First-principles data

- Li2 O4 Re1 [I4_1md, No. 109]: r2SCAN enthalpy of formation -1.96 eV per atom